Simulation summary

HgP2 (P-3m1); r²SCAN+D3(BJ); theoretical widest gap near the Fermi level: 0.272 eV; theoretical gap between filled and empty levels: 0.272 eV
TlSnGaF₆ (P3, trigonal), Pb replacing Sn, 1 in 6; r2SCAN meta-GGA; theoretical widest gap near the Fermi level: 4.695 eV; theoretical gap between filled and empty levels: 4.695 eV
Ca2LaNbO6 (Pc), Ta substituting for Nb, 1 in 4; r2SCAN meta-GGA; theoretical widest gap near the Fermi level: 4.049 eV; theoretical gap between filled and empty levels: 4.049 eV
CdAs₂ (I4₁22, tetragonal), Sr replacing Cd, 1 in 16; HSE06 hybrid DFT; theoretical widest gap near the Fermi level: 1.000 eV; theoretical gap between filled and empty levels: 1.000 eV [expt.: undoped CdAs2 (I4122): band gap 1.0 eV (approximate value, crystalline)]